Simulation summary

r²SCAN+rVV10 run on S-covered Rh(111) at a coverage of 5.4 S atoms/nm², starting from the clean surface, simulation cell with a 0.75 nm² cross-section parallel to the surface (remark: from a provisional projection; r2SCAN+rVV10's magnetism here may be an artefact) finished: avg. ICOHP (Rh–Rh back bonds, intact), before modification, surface Rh binding 1 added S = -1.27 eV, post-modification mean ICOHP of surviving Rh-Rh back bonds at surface Rh bonded to 1 added S = -1.15 eV